crystal, symmetry, method, bulk modulus [GPa], experiment
hcp Co, P63/mmc, DFT (r2SCAN), 219, bulk modulus = 181.5 GPa